First-principles data

CsLi2Bi (Fm-3m) by HSE => calculated band gap 1.07 eV
Nb5Rh3N (P63/mcm) by r²SCAN => formation energy -0.61 eV/atom
V₂ReRh₉ (No. 160) by r²SCAN => formation energy -0.32 eV/atom
Zr₃MnN (No. 63) by r2SCAN+rVV10 => largest atomic moment 3.62 μB, magnetisation 0.00 T, size of the spin polarisation at Fermi level 0.0 %, lead of parallel spins over the best other order -42 meV per magnetic atom
Zr₂Pd₂In (No. 127) by r²SCAN => density 8.76 g/cm³, energy above competing phases 9 meV/atom, cohesive energy 5.11 eV/atom, states at Fermi level 0.54 per eV per atom
V7O15 (C2/m) by r2SCAN+U => volume 11.8 Å³/atom
LaUSi₂Te₆ (No. 13) by GGA-PBE => calculated band gap 0.00 eV
PdRhS₂I₂ (No. 12) by r2SCAN+rVV10 => formation energy -0.38 eV/atom
VFeBC (No. 63) by r²SCAN => lead of parallel spins over the best other order 4 meV per magnetic atom
SrTiF₄ (No. 141) by r²SCAN => formation energy -3.67 eV/atom
Mg₂HgTl (No. 194) by r²SCAN => magnetic moment 0.00 μB/atom
Co8TiS8 (Fm-3m) by GGA-PBEsol => density 5.37 g/cm³, states at Fermi level 0.85 per eV per atom